First-principles data

(101)-oriented α-cristobalite SiO₂ with a single-silanol surface concentration of 4.9 × 10¹⁴ cm⁻², O atom (in a molecule with no bond to the surface; bonded to B and C; accepting an H bond from O; one of 3 alike) of intact adsorbed B(OMe)3, surface coverage 0.61 nm⁻² by PBEsol ΔSCF on r²SCAN+rVV10 geometries (remark: its lab check passed, but had no case like this) → O 1s binding energy (referenced to the vacuum level of the adsorbate-free surface, calibrated to one measured line) 539.14 eV, ΔE_B(O 1s) relative to the substrate line 1.20 eV